Simulation summary

According to rev-vdW-DF2//r²SCAN+rVV10, the reaction ZnEt2 → ZnEt* + Et* (dissociative adsorption) on bare m-HfO2(-111) (1.31 nm² supercell) (remark: not checked against measurements) has an initial-state adsorption energy ΔE_ads (negative if energetically favourable) of -1.17 eV, a relative energy of the product (non-interacting reactants taken as zero) of -0.68 eV and a reaction energy from the separated reactants to the product, at the best site found of -0.90 eV. According to RPBE//r²SCAN+rVV10, the reaction Sn-O-H* + GaMe3 → Sn-O-GaMe2* + CH4 (next cycle's ligand exchange; following O-H* + SnCl4 → O-SnCl3* + HCl and then O-SnCl3* + H2O → O-SnCl2(OH)* + HCl and then O-SnCl2(OH)* + H2O → O-SnCl(OH)2* + HCl and then O-SnCl(OH)2* + H2O → O-Sn(OH)3* + HCl; the grafted Sn is bonded to one O and one OH of the surface) on α-cristobalite SiO2(101) surface with 4.9 single silanol groups/nm² (1.63 nm² supercell) (remark: not checked against measurements; the starting surface has a lower form) has an initial-state adsorption energy ΔE_ads (negative if energetically favourable) of 0.11 eV, an E_rxn (non-interacting reactants to non-interacting products) of -1.07 eV, a net energy change for adsorption plus surface reaction, starting from separated reactants and excluding product desorption of -0.83 eV and an energy required to desorb the gaseous product of -0.23 eV. According to r²SCAN+rVV10, the etch step CF3I(g) → CF3 (on 1 O) + I (on 1 Al), with the surface's O-Al and O-Al formed (CF3I breaking its C-I bond) on adsorbate-free α-Al2O3(0001) (1.37 nm² surface cell) (remark: not checked against measurements) has a binding energy of the reactant to the surface (negative if bound) of -0.66 eV and an E_rxn (product minus isolated reactants) of -1.67 eV. According to r²SCAN+rVV10, the reaction PH3(g) → PH2* + H* (dissociative adsorption) at two neighbouring top atoms (bare Si and bare Si) on otherwise H-terminated 4H-SiC(0001) (0.98 nm² surface cell) (remark: not checked against measurements; its electronic state is in doubt) has a binding energy before reaction (negative if bound) of -1.01 eV and an energy change on going from the separated reactants to the product of -3.25 eV. According to r²SCAN+rVV10, the reaction O-H* + SnBr4 → O-SnBr3* + HBr (first ligand exchange) on OH-covered bixbyite In2O3(111), bridging OH site density 3.4 per nm² (1.78 nm² surface cell) (remark: not checked against measurements) has a binding energy before reaction (negative if bound) of -1.84 eV, a reaction energy with both reactants and products at infinite separation of -0.09 eV, an E_rxn at the most stable site found (separated products vs. separated reactants) of -0.43 eV, an E_rxn with the gaseous product still adsorbed, relative to the separated reactants of -0.62 eV and a ΔE_des of the gaseous product of 0.53 eV. According to rev-vdW-DF2//r²SCAN+rVV10, the reaction Ta-N-H* + AlMe3 → Ta-N-AlMe2* + CH4 (next cycle's ligand exchange; following N-H* + TaCl5 → N-TaCl4* + HCl and then N-TaCl4* + NH3 → N-TaCl3(NH2)* + HCl and then N-TaCl3(NH2)* + NH3 → N-TaCl2(NH2)2* + HCl and then N-TaCl2(NH2)2* + NH3 → N-TaCl(NH2)3* + HCl and then N-TaCl(NH2)3* + NH3 → N-Ta(NH2)4* + HCl; the grafted Ta is bonded to one NH of the surface) on β-Si3N4(0001) surface with 6.0 NH2/nm² and 6.0 NH/nm² (1.50 nm² supercell) (remark: not checked against measurements) has an initial-state adsorption energy ΔE_ads (negative if energetically favourable) of -1.52 eV, an E_rxn (non-interacting reactants to non-interacting products) of -2.13 eV, a ΔE from infinitely separated reactants to infinitely separated products for the best of the sites tested of -2.23 eV, a net energy change for adsorption plus surface reaction, starting from separated reactants and excluding product desorption of -2.21 eV and an energy required to desorb the gaseous product of 0.08 eV. At the r²SCAN+rVV10 level, the ligand transfer F* + GaCl3 → Cl* + GaFCl2, which hands Cl to a top Zr atom (originally bonded to 6 F) on β-ZrF4 (-111) surface (1.80 nm² surface cell) (remark: not checked against measurements) shows an initial-state adsorption energy E_ads (negative values indicate binding) of -1.18 eV, an energy of the separated products relative to the separated reactants of 0.62 eV, an energy change from the separated reactants to the products as adsorbed, desorption not included of -0.67 eV and an energy change on desorption of the gaseous product of 1.29 eV. At the HSE06-D3(BJ)//r²SCAN+rVV10 with a ωB97M-V cluster correction level, the etch step (*Si)2GeCl2 + HCl(g) → (*Si)GeCl3 + *SiH (HCl breaking the Ge-Si back bond; once the site has reacted with 1 HCl) on Si0.5Ge0.5(100)-(2×1):Cl (one Cl per dimer atom) (central Ge with r(Ge–Cl) = 2.17, 2.19 Å and r(Ge–Si) = 2.41, 2.43 Å before reaction, scissile bond 2.43 Å, A_cell = 1.22 nm²) (remark: not checked against measurements; includes the strain of a crowded layer; one random arrangement of the alloy) shows a binding energy of the reactant to the surface (negative if bound) of -0.19 eV and an E_rxn (product minus isolated reactants) of -0.38 eV.